Task: estimate the PET-OMAD-S (machine-learned potential) result for NaIrSe2 (R-3m).
Answer: C44 20.05 GPa, ν_VRH 0.287, polycrystalline longitudinal sound velocity 3.481 km/s, transverse wave speed cT in a polycrystalline solid 1.903 km/s and elastic-constant Debye temperature TD 232.2 K

Task: estimate the PBEsol result for As3In7Sb4 (#160) (remark: without LO-TO splitting).
Answer: ω_max(Γ) 207 cm-1

Q: What does PBEsol+DMFT give for AlCoSi (#129)?
A: The largest long-lived d-shell local moment in the paramagnetic state is 0.195 μB, the max. d-shell μ_inst is 1.327 μB and the m*/m_band is 1.326.

Q: What does PBEsol give for C6LaRh3Y2 (#5) (remark: doubtful: it relaxed to a cell whose proportions differ from the given one's by over 8%)?
A: The DOS near EF (about ±0.4 eV) is 0.228 states/eV per atom, the GH is 73.63 GPa, the VRH Young's modulus is 191.4 GPa, the maximum zone-centre vibrational frequency of the computational cell is 1425 cm-1, the ΔE_mix vs. Amm2 YRhC2 and Amm2 LaRhC2 is 16.72 meV per atom and the ν_VRH is 0.300.